Calculated properties

bct indium | rev-vdW-DF2 | elastic constant C33: 43.2 GPa | elastic constant C44: 4.4 GPa | elastic constant C66: 4.8 GPa [expt.: C33 = 45.15 GPa (bct, single crystal, 300 K), C44 = 6.55 GPa (single crystal, 293 K), C66 = 12.2 GPa (tetragonal, single crystal, 300 K, adiabatic)]
tetragonal EuIrGe3 (space group I4mm, #107) | r2SCAN+rVV10 | elastic constant C33: 181 GPa | elastic constant C44: 45.2 GPa | elastic constant C66: 47.1 GPa
orthorhombic barium zinc fluoride (space group Cmc21, #36) | revPBE | elastic constant C33: 67.2 GPa | elastic constant C44: 12.1 GPa | elastic constant C66: 22.9 GPa
BIBO (BiBO) | B3LYP (remark: it relaxed far from the starting structure) | elastic constant C33: 124 GPa | elastic constant C44: 8.8 GPa | elastic constant C66: 69.0 GPa
CaTiSiO5 (space group C2/c) | BLYP | elastic constant C33: 231 GPa | elastic constant C44: 56.6 GPa | elastic constant C66: 71.0 GPa
Rh (space group Fm-3m) | vdW-DF3-opt2 | elastic constant C33: 439 GPa | elastic constant C44: 196 GPa | elastic constant C66: 196 GPa [expt.: C44 = 184 GPa (fcc, 300 K)]
cyanospinel potassium tetracyanocadmate | AM05 | elastic constant C33: 19.5 GPa | elastic constant C44: 3.2 GPa | elastic constant C66: 3.2 GPa
orthorhombic Re2P (space group Pnma, #62) | BLYP | elastic constant C33: 408 GPa | elastic constant C44: 161 GPa | elastic constant C66: 150 GPa